Simulation summary

Within HSE06 on r2SCAN geometries, a Ga atom (bonded to 5 O; 2.54 Å from the defect) at interstitial H (charge +1; as a hydroxyl; nearest metals Zn at 2.5 Å, Ga at 2.5 Å, In at 2.6 Å, Zn at 2.6 Å and In at 2.9 Å) in am-InGaZnO4 (remark: such values missed their lab check; a learned potential made the glass; includes a lasting rearrangement of the glass) is found to have a quadrupole coupling C_Q of ⁷¹Ga of -17.9 MHz.
Within LAK on r2SCAN geometries, a Ga atom (bonded to 5 O; to 4 O without the defect; 3.91 Å from the defect) at interstitial H (charge -1; as a hydroxyl; nearest metals In at 2.5 Å, In at 2.6 Å, In at 2.6 Å, Ga at 2.9 Å and In at 3.0 Å) in amorphous multicomponent oxide with In, Ga and Zn cations in a mole ratio of 1:2:1 (remark: such values missed their lab check; a learned potential made the glass; it may ionize in a larger cell; metals trap two of the electrons, and in HSE06 such forms are almost never as stable as charge +1; includes a lasting rearrangement of the glass) is found to have a quadrupole coupling C_Q of ⁷¹Ga of 13.4 MHz.
A Ga atom (bonded to 4 O at 1.80 to 1.90 Å) in amorphous In-Ga-Zn oxide (In:Ga:Zn = 5:1:3) (defect-free, quenched sample 1) was studied in HSE06 on r2SCAN geometries (remark: such values missed their lab check; a learned potential made the glass; the sign means little, as η is near 1), where its quadrupole coupling C_Q of ⁷¹Ga equals -19.1 MHz.
Within r2SCAN meta-GGA, a Ga atom (bonded to 5 O at 1.90 to 1.97 Å) (the lower in coupling of 2 such) in am-Ga2O3 (defect-free, quenched sample 2) (remark: such values missed their lab check; a learned potential made the glass) is found to have a quadrupole coupling C_Q of ⁷¹Ga of 16.2 MHz and a field-gradient asymmetry η of 0.51.
A Ga atom (neighbours O at 1.79, 1.89, 1.95, 2.04 and 2.18 Å; nearest metal Ga at 2.96 Å; 2.4 Å from the defect) at interstitial H (charge +1; as a hydroxyl; nearest metals Ga at 2.4 Å, Ga at 2.5 Å, Ga at 2.6 Å, Ga at 2.6 Å and In at 2.7 Å) in amorphous multicomponent oxide with In, Ga and Zn cations in a mole ratio of 1:4:1 was studied in r2SCAN meta-GGA (remark: such values missed their lab check; a learned potential made the glass), where its quadrupole coupling C_Q of ⁷¹Ga equals -22.7 MHz and its field-gradient asymmetry η equals 0.74.
A Ga atom (bonded to 4 O at 1.82 to 1.85 Å) in amorphous multicomponent oxide with In, Ga and Zn cations in a mole ratio of 1:3:2 (defect-free, quenched sample 2) was studied in r2SCAN with semicore states (remark: such values missed their lab check; a learned potential made the glass), where its quadrupole coupling C_Q of ⁷¹Ga equals -13.1 MHz.
Within LAK on r2SCAN geometries, a Ga atom (bonded to 4 O at 1.83 to 1.92 Å) in amorphous multicomponent oxide with In, Ga and Zn cations in a mole ratio of 1:3:6 (defect-free, quenched sample 4) (remark: such values missed their lab check; a learned potential made the glass) is found to have a quadrupole coupling C_Q of ⁷¹Ga of -10.9 MHz.
A Ga atom (bonded to 4 O; 3.34 Å from the defect) at interstitial H (charge -1; as H on metal; nearest metals Zn at 1.7 Å, Zn at 1.9 Å, Zn at 2.3 Å, Zn at 2.8 Å and Zn at 3.0 Å) in gallium zinc oxide (amorphous, 1 Ga per 1 Zn) was studied in HSE06 on r2SCAN geometries (remark: such values missed their lab check; a learned potential made the glass; usually not the lowest form at this charge; includes a lasting rearrangement of the glass), where its quadrupole coupling C_Q of ⁷¹Ga equals 8.8 MHz.